DFT results

formula; symmetry; theory; energy of formation [eV per atom]
Ba6BiAl(BO3)6; P-3m1; r2SCAN+rVV10; -2.90